According to r2SCAN with HSE06 band edges, a Sr vacancy in triclinic Sr₄Hf₃SnO₁₂ (strontium hafnium tin oxide) in P1̄, triclinic (2i position, fractional coordinates 0.5, 0.03, 0.25) (remark: further charges may be stable) has a PL band width W(300 K) for electron capture by the -1 state of 0.66 eV.